Computed values

clean Pt(111), surface Pt atom (bonded to 9 Pt, and to O of the adsorbate; level with the adsorbate-free surface's top heavy atom; one of 2 alike) beside intact adsorbed OH, at a coverage of 0.94/nm² / RPBE ΔSCF on r²SCAN+rVV10 geometries / core-level Pt 4f7/2 binding energy (from the Fermi level, calibrated to one measured line): 71.09 eV / core-level Pt 4f7/2 binding-energy shift (relative to the substrate's own line): 0.03 eV